First-principles data

r2SCAN+rVV10 predicts that TaFeIrZn intermetallic (F-43m, #216) has a density of states within about 0.2 eV of the Fermi level of 0.134 states/eV per atom.
r²SCAN predicts that trigonal BaSi2 (P-3m1) (+5.4% shear strain between [0001] and [1-100]) has a density of states within about 0.2 eV of the Fermi level of 0.287 states/eV per atom, a mean Fermi velocity of 5.664 10⁵ m/s, a Drude plasma energy (mean over directions) of 3.440 eV, a resistivity times mean free path, ρλ (mean over directions) of 28.07 10⁻¹⁶ Ω m², an energy relative to the unstrained cell of 11.52 meV/atom and a shear stress of 2.614 GPa.
r²SCAN predicts that AgAl4Si (P4/mmm) (remark: doubtful) has a density of states within about 0.2 eV of the Fermi level of 0.321 states/eV per atom.
r2SCAN+SOC predicts that Ga2 N1 Sb1 (Pmc2_1, #26) (-1.2% uniaxial strain along [100]) has a density of states within about 0.2 eV of the Fermi level of 0.178 states/eV per atom.
GGA-PBEsol predicts that L12 Ni3Si (+2% uniaxial strain along [110], other dimensions held) has a density of states within about 0.2 eV of the Fermi level of 0.567 states/eV per atom, a mean Fermi velocity of 1.490 10⁵ m/s, an energy relative to the unstrained cell of 5.039 meV/atom and a uniaxial stress, positive in tension of 7.524 GPa.
HSE gives the titanium palladium germanide TiPdGe (P-62m, #189) a density of states within about 0.2 eV of the Fermi level of 0.218 states/eV per atom.
r2SCAN+D3(BJ) predicts that the hafnium tantalum nitride HfTa2N (P4/nmm, #129) has a density of states within about 0.2 eV of the Fermi level of 0.602 states/eV per atom.
r²SCAN predicts that Mo2Al intermetallic (I4/mcm, #140) has a density of states within about 0.2 eV of the Fermi level of 0.692 states/eV per atom, a Drude plasma energy (mean over directions) of 3.866 eV, a Drude plasma energy (in the basal plane) of 3.114 eV, a Drude plasma energy (along c) of 5.044 eV, a resistivity times mean free path, ρλ (mean over directions) of 12.49 10⁻¹⁶ Ω m² and a resistivity times mean free path, ρλ (in the basal plane) of 17.92 10⁻¹⁶ Ω m².
r²SCAN predicts that Ca3Mg3In2 intermetallic (P-62m, #189) (remark: doubtful) has a density of states within about 0.2 eV of the Fermi level of 0.503 states/eV per atom.
r²SCAN gives Au3Sn intermetallic (P6_3/mmc, #194) a density of states within about 0.2 eV of the Fermi level of 0.260 states/eV per atom.
HSE predicts that Cu3Al5 (P-6m2) has a density of states within about 0.2 eV of the Fermi level of 0.234 states/eV per atom.
r²SCAN gives MgPt2Al (I4/mmm) (on the lattice of MgPt2In) a density of states within about 0.2 eV of the Fermi level of 0.227 states/eV per atom and a mean Fermi velocity of 10.86 10⁵ m/s.
LDA gives the magnesium zirconium rhodium germanide Mg2ZrRh4Ge (P4/mmm, #123) a density of states within about 0.2 eV of the Fermi level of 0.278 states/eV per atom.
GGA-PBEsol gives BaPt2Cd2 intermetallic (I4/mmm, #139) (at 3 GPa) a density of states within about 0.2 eV of the Fermi level of 0.404 states/eV per atom.
HSE predicts that V2Al3 intermetallic (C2/m, #12) (-2% uniaxial strain along [001]) has a density of states within about 0.2 eV of the Fermi level of 0.233 states/eV per atom, an energy relative to the unstrained cell of 3.897 meV/atom and a uniaxial stress, positive in tension of -4.244 GPa.
LDA gives Al1 Ga2 Ir2 Ti3 Zn1 (Amm2, #38) a density of states within about 0.2 eV of the Fermi level of 0.741 states/eV per atom.
HSE gives Zr2TiCu intermetallic (P4/mmm, #123) a density of states within about 0.2 eV of the Fermi level of 0.546 states/eV per atom and a mean Fermi velocity of 3.420 10⁵ m/s.
vdW-DF3-opt2 predicts that Ni2SnSb (P-6m2) (+2.4% biaxial strain in the (0001) plane, other dimensions held) has a density of states within about 0.2 eV of the Fermi level of 0.539 states/eV per atom, a mean Fermi velocity of 6.165 10⁵ m/s, an energy relative to the unstrained cell of 15.46 meV/atom and a mean in-plane stress, positive in tension of 5.871 GPa.
r²SCAN predicts that MgTiNi2 (Fm-3m) has a density of states within about 0.2 eV of the Fermi level of 0.757 states/eV per atom, a mean Fermi velocity of 4.041 10⁵ m/s, a Drude plasma energy (mean over directions) of 5.129 eV and a resistivity times mean free path, ρλ (mean over directions) of 8.104 10⁻¹⁶ Ω m².
HSE predicts that CaPtZn2 intermetallic (P4/mmm, #123) has a density of states within about 0.2 eV of the Fermi level of 0.356 states/eV per atom, a shear modulus (Hill average) of 26.55 GPa, a Young's modulus (Hill average) of 70.79 GPa, an elastic constant C11 of 102.1 GPa, an elastic constant C12 of 68.80 GPa and an elastic constant C13 of 49.16 GPa.
TM gives C4 Nb1 Si2 Ta1 (P3m1, #156) (-3% biaxial strain in the (10-10) plane) (remark: doubtful) a density of states within about 0.2 eV of the Fermi level of 0.336 states/eV per atom.
r²SCAN gives Ti3Mo2Ni intermetallic (P4/mmm, #123) a density of states within about 0.2 eV of the Fermi level of 1.024 states/eV per atom, a Drude plasma energy (mean over directions) of 5.138 eV, a Drude plasma energy (in the basal plane) of 5.575 eV, a Drude plasma energy (along c) of 4.125 eV, a resistivity times mean free path, ρλ (mean over directions) of 7.782 10⁻¹⁶ Ω m² and a resistivity times mean free path, ρλ (in the basal plane) of 6.475 10⁻¹⁶ Ω m².
HSE gives SrAgLiSi2 (I-4m2) (on the lattice of SrAgCuSi2) a density of states within about 0.2 eV of the Fermi level of 0.298 states/eV per atom.
HISS+SOC gives Mo2Al3 intermetallic (Fdd2, #43) a density of states within about 0.2 eV of the Fermi level of 0.392 states/eV per atom.